Computed values

formula; system; theory; result
transition state in the aqueous cleavage of the Si-Si bond of SiH3-SiH3 (a cluster model of silicon) by water (helped by HF); "3 further explicit waters, etchant at 1 mol/L, direct path with no adduct; at this point: Si-O forms, Si-Si breaks and 5 H transfers"; ωB97M-V/SMD//B3LYP-D4; "Si-Si Wiberg bond order (bond to the leaving group) 0.16; intrinsic atomic orbital charge on the central Si 0.96 e; intrinsic atomic orbital charge on the leaving Si -0.21 e; Si-O Wiberg bond order (forming bond) 0.64"
intermediate in the aqueous oxidation of the Si-Si bond of Si(OSiH3)(SiH3)(OH)-SiH3 (a cluster model of silicon with oxygen) by H2O2; "3 further explicit waters, etchant at 1 mol/L, multistep oxidation; at this point: adduct"; ωB97M-V/SMD//B3LYP-D4; "Si-Si Wiberg bond order (bond to the leaving group) 0.92; intrinsic atomic orbital charge on the central Si 1.02 e; intrinsic atomic orbital charge on the leaving Si 0.32 e"
intermediate in the aqueous oxidation of the Si-Si bond of Si(SiH3)F2-SiH3 (a cluster model of silicon) by ClO⁻; "3 further explicit waters, etchant at 1 mol/L, multistep oxidation; at this point: adduct"; ωB97M-V/SMD//B3LYP-D4; "Si-Si Wiberg bond order (bond to the leaving group) 0.87; intrinsic atomic orbital charge on the central Si 1.16 e; intrinsic atomic orbital charge on the leaving Si 0.31 e; Si-O Wiberg bond order (new bond) 0.51"
intermediate in the aqueous cleavage of the Si-Si bond of Si(SiH3)2(OH)-SiH3 (a cluster model of silicon) by HF with H3O⁺; "3 further explicit waters, etchant at 1 mol/L, its parts already together, associative path; at this point: adduct"; ωB97M-V/SMD//B3LYP-D4; "Si-Si Wiberg bond order (bond to the leaving group) 0.84; intrinsic atomic orbital charge on the central Si 0.68 e; intrinsic atomic orbital charge on the leaving Si 0.19 e; Si-F Wiberg bond order (new bond) 0.32"